DFT results

Calculations on TiNb5Al2C4 (space group P3m1) with HSE06 (remark: doubtful: it includes the strain energy of another functional's geometry) yield an E_f of -0.8 eV atom⁻¹.

With LDA, we obtain for AlPS4 (space group I222) (remark: doubtful: it relaxed to a cell whose proportions differ from the given one's by over 8%) an E_f of -0.7 eV atom⁻¹.

With LDA, we obtain for ordered SrSe0.5Te0.5 (space group R-3m, #166) (remark: doubtful: it includes the strain energy of another functional's geometry) an E_f of -1.9 eV atom⁻¹.

With LDA, we obtain for RhNi2Zn3 (space group P4/mmm) (remark: doubtful: it includes the strain energy of another functional's geometry) an E_f of -0.3 eV atom⁻¹.

Calculations on LaAuZn3 (space group I4mm, #107) with PBEsol yield an E_f of -0.4 eV atom⁻¹.

Calculations on Mg4Rh3Ir (space group R-3m, #166) with optB88-vdW yield an E_f of -0.5 eV atom⁻¹.

Calculations on LaNiCuGa (space group R3m) with HSE06 yield an E_f of -0.4 eV atom⁻¹.

Calculations on TiMo3CN (space group Imm2, #44) with HSE06 (remark: doubtful: it includes the strain energy of another functional's geometry) yield an E_f of -0.4 eV atom⁻¹.

With PBEsol, we obtain for HfCo2B2 (space group I4/mmm) an E_f of -0.8 eV atom⁻¹.

With SevenNet-l3i5 (machine-learned potential), we obtain for TlNbO4 (space group P2/c, #13) an E_f of -1.8 eV atom⁻¹.

Calculations on ZrAuAl5 (space group P4/mmm) with r2SCAN-L yield an E_f of -0.3 eV atom⁻¹.

Calculations on VCo2Zn (space group P4/mmm, #123) with SCAN (remark: doubtful: it includes the strain energy of another functional's geometry) yield an E_f of -0.1 eV atom⁻¹.